- rock-salt MgO, (B_Mg + V_Mg) complex, charge -1, atom: Mg with 6 O at 2.02 to 2.53 Å, 3.9 Å from the defect: PBEsol ΔSCF on r²SCAN geometries (remark: such values missed their lab check, which had only other elements; the frozen core may make Mg's shifts 10 to 20% too large) Mg 2p core-level shift relative to the perfect crystal 0.18 eV
- monoclinic ZrO2 [P21/c], Ge on Zr's site next to Mg on Zr's site, charge -2, atom: Mg with 7 O at 2.09 to 2.65 Å, part of the defect: r²SCAN ΔSCF (remark: such values missed their lab check, which had only other elements; the frozen core may make Mg's shifts 10 to 20% too large) Mg 2p XPS chemical shift vs. Mg on the Zr site (q = -2) 0.24 eV, Mg 2p initial-state CLS vs. Mg_Zr (q = -2) 0.23 eV, final-state contribution to the Mg 2p core-level shift relative to Mg on the Zr site in charge state -2 0.01 eV